At the LAK on r2SCAN geometries level, a Ga atom (bonded to 5 O at 1.89 to 1.95 Å) in low-density a-InGaZnO₄ (ρ = 5.53 g/cm³) (pristine structure from quench run 7) (remark: such values missed their lab check; a learned potential made the glass) shows a quadrupole interaction constant C_Q of the ⁷¹Ga nucleus of 7.8 MHz.

At the rev-vdW-DF2 level, PF₂O* → PFO* + F* on Ir(111) (remark: not checked against measurements) shows a reaction energy for separately adsorbed reactants and products of 0.69 eV.

According to HISS, an intact Si–O bond close to the interface between amorphous SiO₂ and the amorphous InGaZnO₄ beneath it (model 2) (2.1 Å into the amorphous SiO2 from interface 1, total charge 0, reaction: Si-O + H2 → Si-H + H-O) (remark: one path at one site in one model; may include a change elsewhere in the stack; not checked against measurements) has an activation energy of the reverse reaction of 0.90 eV.

At the B3LYP-D4/C-PCM level, the first intermediate in the aqueous cleavage of the Si-N bond of Si(NH2)2F-NHSiH3 (a cluster model of silicon nitride) by HF2⁻ (4 further explicit waters, etchant at 1 mol/L, associative path; at this point: adduct) shows a length of the Si–N bond to the leaving group of 1.738 Å.

At the rev-vdW-DF2 level, an adlayer of CHC on Si-terminated TiSi(210) (axes b < c < a) (0.97 nm² cell) (remark: the surface itself rearranges; lies above a mixture of thinner and denser layers in rev-vdW-DF2) shows a work function at a coverage of 5.1 per nm² of 4.29 eV and a q_Bader per adsorbate (average, 5.1 nm⁻²) of -1.91 e.

At the r2SCAN+rVV10 level, a C atom (bonded to 3 H and N; one of 6 alike) of intact adsorbed ZrCp(NMe2)3 on bare RuAl(110) (coverage 1.00 per nm²) shows a distance from C to its nearest bonded H neighbour of 1.09 Å, a maximum C–H bond length of 1.12 Å, a length of the C–N bond of 1.46 Å and a height above the topmost non-hydrogen atom of the adsorbate-free surface of 2.8 Å.

According to LAK, CaNiIn₄ [Cmcm] (r2SCAN-relaxed structure, a < c < b) has an areal ballistic conductance for transport normal to the (111) plane of 0.519 ×10¹⁵ S/m².

At the r2SCAN meta-GGA level, h-BN-like Ga₀.₇₅Sc₀.₂₅N with 8.33% Y substitution on the cation sublattice, layers constrained to be planar (fully relaxed, single Ga₃₂Sc₁₂Y₄N₄₈ SQS) (remark: not checked against measurements) shows a lattice parameter a of 3.477 Å and a unit-cell edge c of 4.632 Å.

According to rev-vdW-DF2, the surface step CHC* + O* → C2* + OH* on the (211) face of rhodium has a C–H distance in the transition state, breaking bond of 1.44 Å, a transition-state H–O distance for the bond being formed of 1.28 Å, a rigid-slab imaginary frequency at the first-order saddle point, given as a positive number of 1695 cm⁻¹, a Bader charge on the adsorbate in the transition state (net) of -1.17 e and a ZPE correction to Ea,fwd of -0.15 eV.

According to r2SCAN + T-matrix and Boltzmann transport, a Si interstitial in AlAs (charge state +2, free-carrier scattering neglected, defect concentration 1 × 10²⁰ cm⁻³, T = 300 K, RTA) (remark: this method missed its lab check on dopants that give free carriers; the defect's scattering is probably a little low) has a frequency at which the cumulative κL reaches 50% of its total of 2.0 THz and a phonon mean free path at 50% cumulative thermal conductivity of 170 nm.

According to PBEsol on r2SCAN geometries, an interstitial Zn atom in amorphous hydrogenated silicon carbonitride, a-SiCN:H, containing 39 at.% H (ground-state site in each structural model, averaged over models) (remark: not checked against measurements; the glass is a bond-switching model) has a (2+/0) CTL above the VBM of 0.73 eV.

At the r2SCAN+rVV10 level, wurtzite-structure ZnO with 8.33% of its cation sites occupied by Be ((0001) film, in-plane biaxial strain -2%, a single quasi-random Zn₄₄Be₄O₄₈ configuration) (remark: not checked against measurements) shows a piezoelectrically stiffened longitudinal sound velocity along the c axis of 7.06 km s⁻¹.

At the rev-vdW-DF2 level, Al in place of one Si atom in the top plane of the Si-terminated tetragonal MoSi2(112) surface (remark: this method missed its lab check on pure metals) shows an Al-for-Si substitution energy vs. solid aluminum and silicon of -0.31 eV and a solute segregation energy (zero at the corresponding site 4.4 Å deep, negative where this site is more stable) of -0.48 eV.

At the r2SCAN (VASP) level, Ca substituting for Ag at an intrinsic stacking fault (ISF) on (111) in Ag [Fm3̄m] (remark: not checked against measurements) shows a segregation energy at the site closest to the fault plane (negative = bound) of -0.028 eV.

At the r2SCAN+rVV10 level, the etch step (*F)3(*O)2(*OH)HfF → the surface without it + HfF4(g) (HfF4 leaving; once the site has reacted with 4 HF) on clean amorphous HfO₂ surface (1.19 nm² surface cell) (remark: not checked against measurements; one patch of a glass that a learned potential made) shows a ΔE to the separated products of 4.04 eV.

According to r2SCAN+rVV10, an isolated Nb adatom on 2 ML of pseudomorphic Nb on Ta(110) (remark: functionals disagree on its spin; the added element's arrangement is assumed) has a d_min(adatom–Nb) at the saddle point of the lowest-energy hopping path of 2.48 Å, a Δz from the clean surface's topmost atom, at the saddle point of the hop with the lowest activation energy of 1.87 Å, a Bader partial charge at the lowest-barrier hop's transition state of -0.06 e and a size of the adatom's Hirshfeld spin moment at the activated state of the easiest hop of 1.29 μ_B.

At the ωB97M-V without VV10//ωB97X-D3(BJ) level, gaseous BH3(CO) (name: carbonyltrihydridoboron) shows a permanent dipole moment (PDM) of 1.63 D.

According to ωB97M-V/C-PCM//B3LYP-D4, the aqueous reaction H2O + Zn(OH)(OIn(OH)2(H2O))(H2O)2 → In(OH)3(H2O) + Zn(OH)2(H2O)2 (undissociated molecules at 1 mol/L in pure water, no explicit solvent) (remark: checked against only a few measurements) has a Gibbs free energy change for the reaction at 25 °C of 79.0 kJ mol⁻¹.

At the r2SCAN meta-GGA level, a Ga atom (bonded to 5 O at 1.85 to 2.06 Å) in amorphous multicomponent oxide with In, Ga and Zn cations in a mole ratio of 3:1:2 (pristine structure from quench run 7) (remark: such values missed their lab check; a learned potential made the glass) shows a quadrupole interaction constant C_Q of the ⁷¹Ga nucleus of -11.1 MHz and an electric field gradient asymmetry parameter of 0.21.

At the rev-vdW-DF2 level, the reaction CoI2* → CoI* + I* on Si-terminated CoSi2(111) shows a Co–I distance in the transition state, breaking bond of 4.09 Å, a rigid-slab imaginary frequency at the first-order saddle point, given as a positive number of 23 cm⁻¹, a Bader charge on the adsorbate in the transition state (net) of -0.80 e and a ZPE correction to Ea,fwd of 0.00 eV.

According to HSE06 on r2SCAN geometries, an In atom (bonded to 5 O; 3.60 Å from the defect) at an O vacancy holding two H (charge +2; as one H on metal and a hydroxyl; the missing O was bonded to 4 In; nearest metals In at 2.0 Å, In at 2.3 Å, In at 2.4 Å, In at 2.7 Å and In at 3.6 Å) in amorphous multicomponent oxide with In, Ga and Zn cations in a mole ratio of 2:1:1 (remark: such values missed their lab check, which had only other elements; a learned potential made the glass) has a QCC C_Q for In-115 of 186 MHz.

According to detailed balance with unit sticking on RPBE//rev-vdW-DF2, AlHI₂/γ-TiAl(110) (Al-terminated) (remark: the same calculation in rev-vdW-DF2 missed its lab check on binding energies) has a log10(k_des/s⁻¹) at 200 °C of 1.9, a log10(k_des/s⁻¹) at 300 °C of 4.6 and a log10(k_des/s⁻¹) at 400 °C of 6.4.

At the r2SCAN molecular dynamics level, one impact of a neutral 4 eV Xe atom on adsorbate-free Pt(111) (45° off normal, 0 K slab, initial line of flight 1.34 and 1.03 Å from two Pt atoms of the top layer, depth z positive into the slab from the outermost host atom) (remark: one trajectory, not a mean) shows a slab kinetic energy at 166.1 fs of 0.53 eV, a slab kinetic energy at 172.1 fs of 0.65 eV, a slab kinetic energy at 250.1 fs of 0.65 eV, a slab kinetic energy at 286.1 fs of 0.43 eV, a slab kinetic energy at 322.1 fs of 0.56 eV and a slab kinetic energy at 394.1 fs of 1.12 eV.

According to r2SCAN+rVV10, the polar Pca2₁ phase of Hf₀.₅Zr₀.₅O₂ with 6.25 cat.% Ca and compensating vacancies on 3.12% of O sites (stress-free, one Hf₁₅Zr₁₅Ca₂O₆₂ SQS, most favourable unconstrained ferroelectric reversal path identified in a cell of 32 f.u.) (remark: not checked against measurements) has a switching barrier Eb of 27.0 meV per formula unit.

At the transition-state theory on rev-vdW-DF2//r2SCAN+rVV10 (no better than guessing on published processes) level, the initial uptake of (cyclopentadienyl)tris(dimethylamido)hafnium after the inhibitor iodoethane (100 Pa; a full layer wherever it stays) on clean (110) surface of tungsten in comparison with amorphous SiO₂ bearing 4.1 OH per square nanometer (gas-phase precursor at a pressure of 10 Pa) (remark: this method missed its lab check on sticking probabilities; first steps on ideal surfaces, not a film's selectivity; one patch of a glass that a learned potential made; the slab has a lower form; this approach missed its lab check on selectivity; uptake on W(110) is rough) shows a decadic logarithm of the uptake rate ratio r(W(110))/r(SiO₂) at 150 °C of -12.1, a decadic logarithm of the uptake rate ratio r(W(110))/r(SiO₂) at 250 °C of -11.9 and a decadic logarithm of the uptake rate ratio r(W(110))/r(SiO₂) at 350 °C of -11.7.

At the r2SCAN meta-GGA level, an O atom (bonded to 1 In and 3 Zn at 1.92 to 2.14 Å) in non-crystalline In-Zn oxide of metal composition In:Zn = 2:1 (pristine structure from quench run 2) (remark: such values missed their lab check; a learned potential made the glass) shows a ¹⁷O QCC (C_Q) of 1.37 MHz and an electric field gradient asymmetry parameter of 0.37.

According to r2SCAN-D4//PBE0-D3(BJ), the gas-phase reaction SiCl3OCH3 → SiCl3OCH2 + H (remark: not checked against measurements) has a 298 K enthalpy of reaction of 391.9 kJ mol⁻¹.

At the B2GP-PLYP-D3(BJ)//ωB97X-D3(BJ) level, gaseous ZnH(SH) (name: hydrido(sulfanyl)zinc) (remark: not checked against measurements) shows an IP_vert of 9.66 eV, an AIE of 9.51 eV, an AEA of 0.09 eV and a VDE of the anion of 0.99 eV.

At the scalar-relativistic MP2 level, an isolated neutral Fe–Ga atom pair (lowest state found, referenced to the free atoms) (remark: not checked against measurements) shows a pair potential V(r) at r = 1 Å of 92.38 eV, a pair potential V(r) at r = 1.1 Å of 57.94 eV, a pair potential V(r) at r = 1.2 Å of 34.60 eV, a pair potential V(r) at r = 1.5 Å of 8.778 eV, a pair potential V(r) at r = 1.8 Å of 2.144 eV and a pair potential V(r) at r = 2 Å of 0.468 eV.

At the scalar-relativistic r2SCAN level, an isolated neutral Si–Ga atom pair (spin-polarized (unrestricted), lowest state found) shows a ⟨S**2⟩ at r = 1.8 Å of 0.76, a ⟨S**2⟩ at r = 2 Å of 3.75 and a ⟨S**2⟩ at r = 2.2 Å of 3.75.

According to transition-state theory on ωB97M-V//r2SCAN+rVV10, the reaction Ru(dmbd)(CO)3 → Ru(dmbd)(CO)2* + CO (Ru(dmbd)(CO)3 = tricarbonyl(2,3-dimethylbutadiene)ruthenium) on Si(100)-(2×1), with one H on each dimer atom (1.18 nm² cell, gas at 10 Pa) (remark: r2SCAN+rVV10 missed its lab check on sticking probabilities; with estimated vibrations) has a log10(net TOF / s⁻¹) at 150 °C, without competing reactions of -11.2, a log10(net TOF / s⁻¹) at 250 °C, without competing reactions of -9.1, a log10(net TOF / s⁻¹) at 350 °C, without competing reactions of -7.6 and a log10(net TOF / s⁻¹) at 450 °C, without competing reactions of -6.5.

According to harmonic transition-state theory on rev-vdW-DF2, (CH₃)₂NNH₂* dissociation into N(CH₃)₂* and NH₂* on Ru(0001) (remark: this method missed its lab check on barriers) has a log10 of the rate constant of the forward reaction in s⁻¹ at 200 °C of 10.3, a log10 of the rate constant of the forward reaction in s⁻¹ at 300 °C of 10.8, a log10 of the rate constant of the forward reaction in s⁻¹ at 400 °C of 11.2, a log10 of the reverse rate coefficient in s⁻¹ per surface site at 300 °C, for unit coverages of the reacting species of -3.1 and a log10 of the reaction probability per incident gas molecule at 300 °C of 0.0.